Simulation summary

[WC] CaLa2Zn [P4/mmm, tetragonal]: average volume per atom = 31.7 Å³ per atom
[r2SCAN] Hf2TaAlC4 [Pmmm, orthorhombic]: average volume per atom = 11.5 Å³ per atom